Compound	Symmetry	Case	Theory	Result
rhombohedral ZrCu2Cl6	R-3, No. 148	-	the Bethe-Salpeter equation (on r²SCAN's bands)	binding energy of the lowest singlet exciton by the Bethe-Salpeter equation 0.828 eV; height of the first bright exciton above the lowest singlet 0.000 meV; total oscillator strength of the first bright exciton 0.98 per nm³; height of the lowest singlet exciton above the lowest triplet 39.9 meV
hexagonal CdB21N21	P-6, No. 174	gap: G0W0	the Bethe-Salpeter equation (on r²SCAN's bands)	binding energy of the lowest singlet exciton by the Bethe-Salpeter equation 1.275 eV; total oscillator strength of the first bright exciton 1.93 per nm³; best-polarised oscillator strength of the first bright exciton 2.9 per nm³; height of the lowest singlet exciton above the lowest triplet 1652.6 meV
matlockite-type BaBrF	P4/nmm, No. 129	-	the Bethe-Salpeter equation (on r²SCAN's bands)	binding energy of the lowest singlet exciton by the Bethe-Salpeter equation 0.625 eV; height of the first bright exciton above the lowest singlet 376 meV; height of the lowest singlet exciton above the lowest triplet 109.7 meV
tetragonal TiSi3S8	P-4, No. 81	-	the Bethe-Salpeter equation (on r²SCAN's bands)	binding energy of the lowest singlet exciton by the Bethe-Salpeter equation 0.641 eV; height of the first bright exciton above the lowest singlet 0.000 meV; total oscillator strength of the first bright exciton 0.14 per nm³; height of the lowest singlet exciton above the lowest triplet 95.9 meV